First-principles data

reactant complex of the gas-phase reaction Ru(C2H5)Cp(CO) + SiH3NHSiH3 → RuH(N(SiH3)2)(C2H5)Cp(CO), singlet; second reactant: a molecular model of an imide bridge; surface modeled: silicon nitride by ωB97M-V//ωB97X-D3(BJ) (remark: not checked against measurements) → enthalpy at 298 K relative to the separated reactants -39.1 kJ/mol